Calculated properties

DFT (PBEsol) run on amorphous SiO₂ surface with 4.1 OH groups per nm², band of the symmetric C-H stretch of CH3 bonded to C (one mode per cell) at the reacting site after the step O-H* + Si(nPr)Cl3 → O-Si(nPr)Cl2* + HCl, 1.5 nm² cell (remark: not checked against measurements; one small patch, and a learned potential made the glass; the product may have lower forms; rough, from few k-points) finished: sum of the two in-plane components of the infrared intensity per cell = 14 km/mol